[HSEsol] Au3Ag2Bi3 in P63/mcm, substitutional zinc impurity at the silver site, substitution level 1/8: density of states within about 0.4 eV of the Fermi level = 0.316 states/eV per atom
[r2SCAN-L] TiW7 in Im-3m, neutral W vacancy (next to 2 Ti and 6 W), 32-atom cell, W-rich (remark: doubtful: it includes the strain energy of another functional's geometry): formation energy = 3.66 eV
[r2SCAN+D3(BJ)] Lu2TaNbO8 in P2, neutral missing lutetium atom (site 2 of 2), supercell size: 24 atoms, reference: pure elements (remark: doubtful: it includes the strain energy of another functional's geometry): formation energy = 15.46 eV
[LDA] NiAgIn4 in P4/mmm, neutral nickel-on-indium antisite defect, 24 atoms per supercell: density of states within about 0.4 eV of the Fermi level = 0.495 states/eV per atom
[r2SCAN] Sr2Pt4Ga3Sb in P-4m2: density of states within about 0.4 eV of the Fermi level = 0.384 states/eV per atom
[HSE06] MnSnIn4S8 in R3m, neutral missing sulfur atom (next to 4 In), 28 atoms per supercell (remark: not the ground state; doubtful: the cells may be in different spin or electronic states, so their differences needn't come from the stated change): density of states within about 0.4 eV of the Fermi level = 0.177 states/eV per atom, spin polarisation near the Fermi level = -36.22 %, net spin moment of the cell = 3.967 μB, largest spin moment on one atom = 2.449 μB
[rVV10] VNICl3 in P-1, free-standing 2D crystal, 2 ML: hole mass (harmonic mean over directions) = 1.633 m_e
[r2SCAN+D3(BJ)-ATM] PtCu3 in C2/m, neutral missing copper atom (site 3 of 3), supercell size: 32 atoms, chemical potential limit: Cu-rich (remark: doubtful: it includes the strain energy of another functional's geometry): formation energy = 1.47 eV
[PBEsol] AgAu3Ga3 in Fmm2: volume = 17.0 Å³ per atom
[PET-OMAD-S (machine-learned potential)] Pd5Au2Cu in I4/mmm, substitutional platinum impurity at the palladium site (next to 4 Au and 8 Pd), substitution level 1/20: substitution energy = 0.02 eV
[PBEsol] TaMnNiRh5 in Pmmm: formation energy = -0.32 eV per atom
[r2SCAN] Cs2SnZn2Te4 in P-1: calculated widest gap near the Fermi level = 0.580 eV, calculated gap between filled and empty levels = 0.580 eV
[HISS] Fr2TlAlF6 (110) surface in Fm-3m, 12.9 Å slab: calculated band gap = 6.28 eV
[M05] CuZn2BSe4 in C2: calculated band gap = 3.06 eV
[TM] VCrFe (100) surface in P4/nmm, 7.1 Å slab (remark: doubtful): density of states within about 0.2 eV of the Fermi level = 0.876 states/eV per atom, spin polarisation near the Fermi level = -11.98 %, largest spin moment on one atom = 2.642 μB
[HISS] PtAg2 (100) surface in P2/m, 6.9 Å slab: density of states within about 0.2 eV of the Fermi level = 0.344 states/eV per atom
[r2SCAN+SOC] ordered Ta0.125Nb0.875 in I4/mmm, neutral tantalum-on-niobium antisite defect (site 1 of 3), supercell size: 32 atoms, chemical potential limit: Ta-rich (remark: doubtful: it includes the strain energy of another functional's geometry): formation energy = -0.01 eV
[HSEsol] Hf3TiIn in Cmcm, substitutional tantalum impurity at the hafnium site (site 2 of 3), 3.33% Ta doping: density of states within about 0.4 eV of the Fermi level = 0.668 states/eV per atom
[HSE06] Ti3HfCN3 in Pm-3m, substitutional tin impurity at the hafnium site, substitution level 1/4: substitution energy = 6.69 eV
[r2SCAN] K2BF6 in Cm (remark: doubtful): lattice constant a = 9.851 Å, lattice constant c = 5.046 Å
[BEEF-vdW] ThCuPO in P4/nmm, (100) surface, 3.9 Å film (remark: doubtful: it includes the strain energy of another functional's geometry): surface energy = 1.26 J/m²
[r2SCAN] Zr2Pd4ZnAl in P-3m1, neutral missing zinc atom, 72 atoms per supercell: density of states within about 0.4 eV of the Fermi level = 0.538 states/eV per atom
[HSE06] AgZn2GaS4 (100) surface in I-42m, 13.7 Å slab: surface energy = 0.70 J/m²
[PBEsol] Sc2FeCo3 (10-10) surface in P63/mmc, 12.6 Å slab: surface energy = 2.19 J/m²
[LDA] ilmenite ZnSnO3 (0001) surface, 18.7 Å slab: ionization potential = 7.22 eV
[HSE06+D3(BJ)] WReS3Se in Cm, free-standing 2D crystal, 3 ML: density of states within about 0.2 eV of the Fermi level = 0.342 states/eV per atom
[PET-MAD-S 1.6 (machine-learned potential)] Mg3ZnO4 in Imm2, Cd substituting for Zn, 1 in 4: substitution energy = 1.33 eV
[PBEsol] MgPd9Zn2 in P4/mmm, substitutional aluminum impurity at the zinc site, substitution level 1/8: substitution energy = -1.25 eV
[r2SCAN] Si7C in Pm, substitutional phosphorus impurity at the silicon site (site 5 of 7), 3.57% P doping: lattice constant a = 6.004 Å, lattice constant b = 3.652 Å, lattice constant c = 6.287 Å, mean distance from the doped site to its 4 nearest neighbours = 2.277 Å, change in volume per atom = -0.580 %
[SevenNet-l3i5 (machine-learned potential)] La2Rh2In (100) surface in P4/mbm, 3.8 Å slab: surface energy = 0.67 J/m²
[LDA] LiSnAs (10-11) surface in R-3m, 7.2 Å slab: electron affinity = 3.42 eV
[r2SCAN] Mg6CdZnS8 in P4/mmm, substitutional arsenic impurity at the sulfur site (next to 6 Mg), substitution level 1/16 (remark: doubtful): net spin moment of the cell = 0.333 μB, largest spin moment on one atom = 0.141 μB